Simulation summary

[DFT (PBE)] monoclinic CrPtS4 (#10): density of electronic states g(E) within roughly 0.2 eV on either side of the Fermi level = 0.427 states/eV per atom, spin polarization around the Fermi energy = 31.22 %, largest local magnetic moment (spin contribution) = 2.931 Bohr magnetons
[HSE06@PBE] hexagonal Al2InN3 (#186), +3.38% [1-100]/[0001] shear strain: theoretical bandgap energy = 2.43 eV
[DFT (PBEsol)] tetragonal ordered RuGe0.5Si0.5 (#123), (110) plane strained biaxially by -2% (remark: doubtful): average band velocity magnitude at E_F = 7.597 10⁵ m/s
[r²SCAN+rVV10] trigonal HfS3SeSn (#156): harmonic mean of the directional hole effective masses = 0.341 m0